Computed values

Si(100)-2×1 saturated with one OH and one H per dimer (OH groups aligned on one side of the row), band of the Hf-N stretch of N bonded to two C and Hf (mixed with the rock of CH3 bonded to N; 3 modes per cell) at the reacting site after the step O-H* + Hf(NEtMe)4 → O-Hf(NEtMe)3* + HNEtMe, cell area 1.2 nm²
functional: r2SCAN+rVV10
remark: the product may have lower forms
average bond length for the stretching mode: 2.033 Å
Cartesian spring constant between the bonded atoms along the internuclear axis: 18.1 eV/Å²
contribution of the assigned motion to the band: 32 %

amorphous SiO2 surface carrying 2.1 × 10¹⁴ OSi(CH3)3/cm² and 2.1 × 10¹⁴ OH/cm², band of the O-H stretch of hydrogen-bonded OH bonded to Si (one mode per cell), cell area 1.5 nm²
functional: PBEsol
remark: one small patch, and a learned potential made the glass
average bond length for the stretching mode: 0.988 Å

β-Si3N4(0001) functionalized with NH2 at 6.0/nm² and NH at 6.0/nm², band of the antisymmetric C-H stretch of CH3 bonded to N (the lower in wavenumber of 2 such; 3 modes per cell) at the reacting site after the step N-H* + Hf(NMe2)4 → N-Hf(NMe2)3* + HNMe2, cell area 1.5 nm²
functional: rev-vdW-DF2
remark: the product may have lower forms
average bond length for the stretching mode: 1.113 Å